Tl2PaUO6 in Fm-3m; r²SCAN+U; highest vibration at Γ, without the longitudinal shift 791 cm⁻¹
NiF3 in R-3; r²SCAN+U; highest vibration at Γ, without the longitudinal shift 620 cm⁻¹